[HISS] Ta2HfGe3C6 (No. 156): density of states within about 0.4 eV of the Fermi level = 0.235 states/eV per atom
[r²SCAN] C40 VSi2 (No. 180), (11-20) in-plane biaxial strain of +1%, no out-of-plane cell relaxation: calculated band gap = 0.00 eV; vs measured: unstrained VSi2 (P6222): band gap 0 eV (a metal, no gap)
[r²SCAN] Na2BiFeO4 (No. 10): volume = 12.7 Å³/atom
[MACE-MPA-0 (machine-learned potential)] Zr3Sn (No. 194) (remark: doubtful: the cell is unstable against strain in DFT): shear modulus (Hill average) = 18.67 GPa, Young's modulus (Hill average) = 53.10 GPa, elastic constant C11 = 132.4 GPa, elastic constant C12 = 127.0 GPa, elastic constant C13 = 73.12 GPa, elastic constant C33 = 215.0 GPa
[PET-MAD-S 1.6 (machine-learned potential)] La2YSnSb (Pmc21): volume = 32.2 Å³/atom
[GGA-PBEsol] Ga6P4SbAs (No. 21): bulk modulus = 75 GPa
[HSE] CuAgAl2S3Te (No. 8): volume = 21.9 Å³/atom
[HSE] ZnMg5Se4Te2 (No. 156): energy of formation = -1.17 eV/atom
[r²SCAN] SmAgPb (No. 186): spin polarisation near the Fermi level = 73.26 %, largest spin moment on one atom = 5.322 μB
[rev-vdW-DF2] HfZr2PtS8 (No. 10), constrained to the HfZr2PtSe8 lattice: calculated band gap = 1.03 eV
[vdW-DF-cx] Ta3ReS6Se2 (No. 44) (remark: doubtful: it includes the strain energy of another functional's geometry): energy of formation = -1.00 eV/atom
[evGW@r²SCAN] C2H4N2S2 (No. 14), P = 2 GPa: calculated smallest direct gap = 4.742 eV